DFT results

| compound | space group | case | functional | remark | result |
|---|---|---|---|---|---|
| orthorhombic SrZrSe3 | Pnma | - | r2SCAN | - | length of lattice vector a 9.034 Å; unit-cell edge length b 3.990 Å; c 14.57 Å; density ρ 5.256 g/cm^3; mean distance to the closest neighbouring atom 2.758 Å; minimum first-shell distance around Sr 3.196 Å |
| Ca4CdSn2 | R-3m | - | PET-OMat-S (machine-learned potential) | without LO-TO splitting | highest-frequency Γ mode without LO–TO splitting 171 cm⁻¹ |
| orthorhombic Hf4InGe | Cmmm | - | PBEsol | - | average DOS within approximately ±0.2 eV of the Fermi level 0.577 states/eV per atom |
| orthorhombic ZrCoGa2 | Cmcm | - | PBEsol | - | mean atomic volume 14.9 Å³ per atom |
| rhombohedral La2FeCdO6 | R-3 | - | PBEsol | - | average DOS within approximately ±0.2 eV of the Fermi level 0.600 states/eV per atom; spin polarisation near the Fermi level -99.99 %; largest local spin magnetic moment μ_spin 1.721 Bohr magnetons |
| trigonal CoAu5Al2Bi2 | P3m1 | on the lattice of CoAu5In2Bi2 | r2SCAN | doubtful | average DOS within approximately ±0.2 eV of the Fermi level 0.429 states/eV per atom |
| rhombohedral CrBiTe2 | R-3m | - | optPBE-vdW | - | magnetic moment 0.00 μB/atom |
| orthorhombic Sn6S2SeTe3 | Pmmm | - | PET-OMAD-S (machine-learned potential) | without LO-TO splitting | highest-frequency Γ mode without LO–TO splitting 164 cm⁻¹ |